parallel bilayer of WSe2 with its upper layer shifted 1/6 of the cell's long diagonal from AbA AbA stacking, under a vertical pressure of 8 GPa, sites lettered from the bottom, anions in capitals, AbA BcB is at 1/3 by r²SCAN+rVV10 (remark: not checked against measurements) => relative enthalpy ΔH with respect to AbA BcB stacking 192.82 meV per unit cell, van der Waals gap (distance between facing atomic planes) 3.044 Å, potential step (top vacuum minus bottom vacuum) -27.4 mV
2L MoS$_{2}$ (R-type, midpoint of the AbA BcB → AbA CaC path), under a vertical pressure of 2 GPa, sites lettered from the bottom, anions in capitals by LDA (remark: not checked against measurements) => relative enthalpy ΔH with respect to AbA BcB stacking 33.86 meV per unit cell, van der Waals gap (distance between facing atomic planes) 2.836 Å
parallel bilayer of H-MoTe2 with its upper layer shifted 1/6 of the cell's long diagonal from AbA AbA stacking, under a vertical pressure of 1 GPa, sites lettered from the bottom, anions in capitals, AbA BcB is at 1/3 by r²SCAN+rVV10 (remark: not checked against measurements) => relative enthalpy ΔH with respect to AbA BcB stacking 79.78 meV per unit cell, van der Waals gap (distance between facing atomic planes) 3.804 Å, potential step (top vacuum minus bottom vacuum) -12.4 mV
parallel bilayer of MoSe2 with its upper layer shifted 1/6 of the cell's long diagonal from AbA AbA stacking, under a vertical pressure of 1 GPa, sites lettered from the bottom, anions in capitals, AbA BcB is at 1/3 by r²SCAN+rVV10 (remark: not checked against measurements) => relative enthalpy ΔH with respect to AbA BcB stacking 65.46 meV per unit cell, van der Waals gap (distance between facing atomic planes) 3.461 Å, potential step (top vacuum minus bottom vacuum) -11.3 mV
2L WS$_{2}$ (R-type, midpoint of the AbA BcB → AbA CaC path), under a vertical pressure of 2 GPa, sites lettered from the bottom, anions in capitals by LDA (remark: not checked against measurements) => relative enthalpy ΔH with respect to AbA BcB stacking 31.50 meV per unit cell, van der Waals gap (distance between facing atomic planes) 2.869 Å